Computed values

Q: What does r2SCAN give for Mn2Co2N (space group P4/mmm, No. 123)?
A: The magnetic moment is 2.1 μB per atom.

Q: What does r2SCAN give for SrCeN2 (space group P4/nmm)?
A: The magnetic moment is 0.0 μB per atom.

Q: What does r2SCAN give for Ba2NiCoO5 (space group I4_1md, No. 109)?
A: The magnetic moment is 0.0 μB per atom.

Task: estimate the r2SCAN result for HfNb4Be2P (space group I4/mcm).
Answer: magnetic moment 0.0 μB per atom

Task: estimate the r2SCAN result for Mn2RuPd (space group Fm-3m, No. 225).
Answer: magnetic moment 0.0 μB per atom

Task: estimate the r2SCAN result for Pb2CuFeO4 (space group C2/c).
Answer: magnetic moment 0.0 μB per atom

Task: estimate the PBE result for Ag2O (space group P3_121, No. 152).
Answer: magnetic moment 0.0 μB per atom

Q: What does r²SCAN+D4 give for SiH2Se (space group I-4, No. 82)?
A: The magnetic moment is 0.0 μB per atom.

Task: estimate the r²SCAN+U result for Ag5Fe3O8 (space group R-3m, No. 166).
Answer: magnetic moment 0.0 μB per atom

Q: What does r²SCAN+rVV10 give for NaLi2As (space group P63mc)?
A: The magnetic moment is 0.0 μB per atom.

Task: estimate the r2SCAN result for Sc3AsSe3 (space group Pm-3m, No. 221).
Answer: magnetic moment 0.0 μB per atom

Task: estimate the r²SCAN+U result for Sr3FeOsO7 (space group I4mm, No. 107).
Answer: magnetic moment 0.0 μB per atom

Q: What does r²SCAN+rVV10 give for Ca2Yb2Sb2O (space group I4/mmm, No. 139)?
A: The magnetic moment is 0.0 μB per atom.

Task: estimate the PBE result for KLu3O5 (space group Cmcm, No. 63).
Answer: magnetic moment 0.0 μB per atom

Task: estimate the r2SCAN result for Hg4SiO4 (space group I4_1/a, No. 88).
Answer: magnetic moment 0.0 μB per atom

Task: estimate the HSEsol result for NaLiSnTe2 (space group P4/nmm).
Answer: magnetic moment 0.0 μB per atom